Calculations on the Zn–O complex (Zn<sub>Si</sub>–O<sub>i</sub>) in Si (charge state 0, C_2v symmetry) with r²SCAN yield an average O–Si bond length (2 bonds of the defect O, 64-site supercell, single k-point) of 1.725 Å and a total spin moment m<sub>spin</sub> of 0 μ_B.